At the r2SCAN level, Pb2SSe (P4/mmm) shows an atomic volume of 28 Å^3/atom.